amorphous oxide with a metal composition of In:Ga:Zn = 1:1:2, O atom (bonded to 1 In, 2 Ga and 1 Zn at 1.94 to 2.22 Å), melt-quench model no. 1, without defects
functional: r2SCAN meta-GGA
remark: such values missed their lab check; a learned potential made the glass
oxygen-17 quadrupolar coupling C_Q: -1.43 MHz
quadrupole asymmetry parameter η: 0.82

Mo2C (dimolybdenum carbide) (space group No. 60), Ni impurity, chemical potentials bounded by the elemental phases or spontaneous vacancy formation, competing compounds not considered
functional: r2SCAN meta-GGA
remark: this method missed its lab check; this route is in doubt
equilibrium activation energy Q for diffusion via Mo vacancies in the Mo-rich limit, measured from its lowest-energy site: 4.92 eV
activation energy for Mo-vacancy-mediated diffusion at equilibrium under C-rich conditions, referenced to the most stable site: 4.67 eV

MoO2I2 + Al → MoO2I + AlI reaction with all species adsorbed on Mo(321)
functional: harmonic transition-state theory on r2SCAN+rVV10//rev-vdW-DF2
remark: the same calculation in rev-vdW-DF2 missed its lab check on barriers
log10(k_f/s⁻¹) at 200 °C, per site at unit coverages: 7.0
log10(k_f/s⁻¹) at 300 °C, per site at unit coverages: 7.9
log10(k_f/s⁻¹) at 400 °C, per site at unit coverages: 8.5
base-10 logarithm of the per-site reverse rate constant in s⁻¹ at 300 °C and unit coverages: 9.4

amorphous SiO2 surface with 4.1 OH groups per nm², band of the antisymmetric Si-O stretch of O bonded to two Si (one mode per cell) at the reacting site after the step O-H* + SiCl4 → O-SiCl3* + HCl, cell area 1.5 nm²
functional: rev-vdW-DF2
remark: such values missed their lab check in r2SCAN+rVV10; one small patch, and a learned potential made the glass; the product may have lower forms
harmonic vibrational wavenumber ν̃: 1119 1/cm